We ran r²SCAN+rVV10 on an isolated slab with 4 metal-atom layers built from bulk ferroelectric Pca21 HfO<sub>2</sub> in the (011) orientation (P<sub>s</sub> along c, 1 × (OH⁻ on the + face, H⁺ on the − face) adsorbed per cell of area 37 Å²) (remark: not checked against measurements) and found that its mean bond length of O bound to 2 cations (at the polarization's positive face) is 1.97 Å, its mean Bader charge of O bound to 2 cations (at the polarization's positive face) is -1.25 e, its mean bond length of O bound to 3 cations (at the polarization's positive face) is 2.09 Å, its mean Bader charge of O bound to 3 cations (at the polarization's positive face) is -1.29 e, its mean bond length of OH bound to 1 cation (at the polarization's positive face) is 1.93 Å and its mean Bader charge of OH bound to 1 cation (at the polarization's positive face) is -0.63 e.

We ran r2SCAN meta-GGA on diffusion of the pair of substitutional Cu and a vacancy on N sites along the Σ3 (112)[1-10] symmetric tilt grain boundary in rock-salt TiN (remark: not checked against measurements) and found that its segregation energy from the same defect in bulk TiN (negative if bound) is -4.14 eV.

When Mg on In's site with added H near the interface of amorphous HfO2 on amorphous In2O3 (3.0 Å into the amorphous In2O3 from interface 1) is calculated with HSE06 hybrid DFT (remark: one site in one model; a metastable level; the glass itself may hold the carrier; its depth differs with its charge; this method missed its lab check), the transition level above valence band of amorphous In2O3 (+2/+1) is 1.82 eV.

We ran r²SCAN on r²SCAN+rVV10 geometries on a surface O atom (bonded to O and 2 Al; 2.3 Å below the adsorbate-free surface's top heavy atom) beside reacted F2 (split into 2 × F (on Al)) on am-Al<sub>2</sub>O<sub>3</sub> with a surface OH concentration of 7.2 per nm² (adsorbed at an areal density of 0.90/nm²) (remark: one small patch, and a learned potential made the glass; the surface is metastable, as it has a lower form; other products may be lower) and found that its Bader charge of O (ground state) is -0.88 e.

When a Ga atom (bonded to 5 O; 3.83 Å from the defect) at an O vacancy holding one H (charge +1; as H on metal; the missing O was bonded to 3 In; nearest metals In at 1.9 Å, In at 2.2 Å, In at 2.3 Å, Ga at 2.9 Å and Ga at 3.5 Å) in amorphous InGaZnO<sub>4</sub> quenched at 3 K/ps is calculated with r2SCAN meta-GGA (remark: such values missed their lab check; a learned potential made the glass), the quadrupole coupling C_Q of ⁷¹Ga is 5.0 MHz and the field-gradient asymmetry η is 0.22.

We ran scalar-relativistic Hartree-Fock on a pair of neutral O and Ru atoms in vacuum (lowest state identified, atoms colliding head-on, vs. initial relative kinetic energy) (remark: not checked against measurements) and found that its distance of closest approach (at 1 eV) is 1.455 Å, its distance of closest approach (at 3 eV) is 1.380 Å, its distance of closest approach (at 10 eV) is 1.225 Å, its distance of closest approach (at 30 eV) is 1.035 Å, its distance of closest approach (at 100 eV) is 0.824 Å and its distance of closest approach (at 300 eV) is 0.642 Å.

When a Zn atom (bonded to 4 O; 3.48 Å from the defect) at interstitial H (charge -1; as H on metal; nearest metals In at 1.8 Å, Ga at 1.9 Å, Zn at 3.3 Å, In at 3.4 Å and In at 3.4 Å) in amorphous In-Ga-Zn oxide (In:Ga:Zn = 2:2:1) is calculated with r2SCAN meta-GGA (remark: not checked against measurements; a learned potential made the glass; usually not the lowest form at this charge; includes a lasting rearrangement of the glass; without the cell's charged background, about 0.2 eV higher per unit of positive charge; with the core hole its sign may differ), the initial-state Zn 1s binding-energy shift (relative to its element's mean in the defect-free film) is -0.55 eV and the initial-state Zn 1s binding-energy shift (relative to the same atom without the defect) is 0.02 eV.

When one Ta atom on free-standing monolayer h-BN with a six-atom hole (one ring) whose 6 rim atoms each carry one H is calculated with HSE06+rVV10 on r²SCAN+rVV10 geometries (remark: the same calculation in r2SCAN+rVV10 missed its lab check; a lower state that displaces an atom of the sheet isn't counted), the binding energy (at its deepest site, against the free atom, positive if bound) is 1.43 eV and the energy relative to an adatom on the pristine sheet (at its deepest site) is -0.75 eV.

We ran a collision-limit estimate on PBE0-D3(BJ) on the gas-phase reaction Ba(acnac)2 → Ba(acnac) + acnac (acnac: 4-methylamino-3-penten-2-onato) (remark: not checked against measurements) and found that its log10 of an upper bound on the high-pressure rate constant in s⁻¹ (200 °C) is -24.7, its log10 of an upper bound on the high-pressure rate constant in s⁻¹ (300 °C) is -16.9 and its log10 of an upper bound on the high-pressure rate constant in s⁻¹ (400 °C) is -11.3.

We ran r2SCAN meta-GGA on As-site Ge (Ge<sub>As</sub>) in gallium arsenide (q = -1) and found that its displacement of Ge from the lattice site is 0.00 Å.

We ran optB86b-vdW on the AbC/AcB structure of antiparallel (AP) bilayer PtS<sub>2</sub> (+4% equibiaxial strain, bottom-up stacking notation, uppercase anions) (remark: not checked against measurements; sensitive to the choice of valence shells) and found that its interlayer spacing between the facing atomic planes is 2.699 Å.

We ran ωB97M-V//ωB97X-D3(BJ) on gaseous AlMe3(PMe3) (name: trimethyl(trimethylphosphine)aluminium) and found that its change in the cation's energy on relaxing from the neutral's geometry is -1.01 eV.

We ran r2SCAN meta-GGA on the 10 O atoms (those within 4 Å of the defect) at interstitial H (charge -1; as H on metal; nearest metals Ga at 1.6 Å, Ga at 2.4 Å, Ga at 2.7 Å, Ga at 2.8 Å and Zn at 3.4 Å) in amorphous InGaZnO_x (In/Ga/Zn molar ratio 1/2/1) (remark: not checked against measurements; a learned potential made the glass; usually not the lowest form at this charge; without the cell's charged background, about 0.2 eV higher per unit of positive charge) and found that its mean initial-state O 1s binding-energy shift (relative to the same atoms without the defect) is -0.23 eV.

We ran LAK + Landauer transport on the [010]-tilt symmetric (103) grain boundary in MoSi<sub>2</sub> (C11b structure) (remark: the same calculation in r2SCAN missed its lab check on pure metals' clean boundaries; sensitive to the cell, as the crystal has few channels) and found that its specific resistance is 9.60 fΩ m², its mean electron reflection probability is 53.8 % and its Landauer conductance per area is 0.05602 ×10¹⁵ S/m².

We ran PBEsol on r²SCAN+rVV10 geometries on perovskite SrTiO3 with 4 Zr for Ti in 8 formula units (one quasi-random cell, stress-free, space group Cc, pseudocubic axes a ≤ b ≤ c) (remark: this method missed its lab check) and found that its optical permittivity along a is 5.23, its optical permittivity along b is 5.19 and its optical permittivity along c is 5.19.

We ran LAK + Boltzmann transport with a constant relaxation time on orthorhombic Y<sub>3</sub>Ge<sub>5</sub> (relaxed using the r2SCAN functional, a the shortest axis and b the longest) (remark: the same calculation in r2SCAN missed its lab check on Hall coefficients for a constant mean free path; a component's sign depends on the scattering that is assumed; so anisotropic that a polycrystal's value can lie far from the mean) and found that its ordinary weak-field Hall coefficient at 295 K (negative if electron-like) (field along a) is 3.68 ×10⁻¹⁰ m³/C, its ordinary weak-field Hall coefficient at 295 K (negative if electron-like) (field along b) is 2.58 ×10⁻¹⁰ m³/C, its ordinary weak-field Hall coefficient at 295 K (negative if electron-like) (field along c) is 8.74 ×10⁻¹⁰ m³/C and its ordinary weak-field Hall coefficient at 295 K (negative if electron-like) (averaged over directions) is 5.00 ×10⁻¹⁰ m³/C.